DFT results

Task: estimate the r2SCAN meta-GGA result for the (110) face of Y3GaTe6 (Cmc2_1).
Answer: E_surf 0.4 J/m^2

Q: What does r2SCAN+rVV10 give for the (001) face of In3AlTi2Se10 (Cm)?
A: The E_surf is 0.3 J/m^2.

Task: estimate the r2SCAN meta-GGA result for the (10-10) face of silicon telluride (Si2Te3) (P6_122).
Answer: E_surf 0.0 J/m^2

Task: estimate the r2SCAN meta-GGA result for the (112) surface of CaPdSi3 (I4mm).
Answer: E_surf 0.9 J/m^2

Q: What does r2SCAN meta-GGA give for the (0001) face of TiTaReOs (R-3m)?
A: The E_surf is 3.6 J/m^2.

Q: What does DFT (PBEsol) give for the (111) face of Sc3O4 (Fd-3m)?
A: The E_surf is 1.2 J/m^2.

Task: estimate the r2SCAN meta-GGA result for the (001) surface of FeGeSi (Cmce) (no spin) (remark: may be polar).
Answer: E_surf 1.7 J/m^2

Q: What does r2SCAN+rVV10 give for the (102) face of lead fluorosilicate (PbSiF6) (P4_2/mcm)?
A: The E_surf is 0.4 J/m^2.

Experiment gives TiO2 (rutile, P42/mnm) a mean surface energy of 2.2 J/m² (calorimetry).
Q: What does r2SCAN meta-GGA give for the (20-1) face of titanium dioxide (TiO2) (C2/m)?
A: The E_surf is 0.3 J/m^2.

Q: What does r2SCAN meta-GGA give for the (10-10) face of LaPt4Cu (P-6m2)?
A: The E_surf is 1.6 J/m^2.

Q: What does r2SCAN meta-GGA give for the (111) surface of TaCu3Po4 (P-43m)?
A: The E_surf is 0.4 J/m^2.

Q: What does r2SCAN meta-GGA give for the (001) face of Hf3TiO8 (I-42m)?
A: The E_surf is 1.3 J/m^2.

Q: What does r2SCAN meta-GGA give for the (010) face of LaV3O9 (P2_1/m)?
A: The E_surf is 0.5 J/m^2.

Task: estimate the r2SCAN+rVV10 result for the (001) face of TiNbS (P4/nmm).
Answer: E_surf 0.3 J/m^2

Task: estimate the r2SCAN meta-GGA result for the (310) face of yttrium sesquicarbide (Y2C3) (I-43d).
Answer: E_surf 1.2 J/m^2

Task: estimate the r2SCAN meta-GGA result for the (100) surface of ZnBe2Te3 (Imm2).
Answer: E_surf 0.4 J/m^2

Task: estimate the r2SCAN meta-GGA result for the (0001) face of Zn3BeAl8O16 (P6_3mc) (remark: may be polar).
Answer: E_surf 2.1 J/m^2

Task: estimate the r2SCAN meta-GGA result for the (111) face of Pd5TlAs (P4/mmm).
Answer: E_surf 1.3 J/m^2

Task: estimate the r2SCAN meta-GGA result for the (010) face of LiBe2BO4 (Pmn2_1).
Answer: E_surf 1.0 J/m^2

Task: estimate the r2SCAN meta-GGA result for the (11-22) face of Sr3TiV2O9 (P-3m1).
Answer: E_surf 1.3 J/m^2

Q: What does r2SCAN meta-GGA give for the (10-11) surface of AuSi2P3 (P3m1)?
A: The E_surf is 0.5 J/m^2.

Task: estimate the r2SCAN meta-GGA result for the (102) face of BeSiAs2 (P-42c) (remark: may be polar).
Answer: E_surf 1.1 J/m^2

Task: estimate the r2SCAN meta-GGA result for the (103) surface of TaP (I41md).
Answer: E_surf 2.5 J/m^2

Task: estimate the r2SCAN meta-GGA result for the (331) face of CsAlSi16 (Fd-3m).
Answer: E_surf 1.1 J/m^2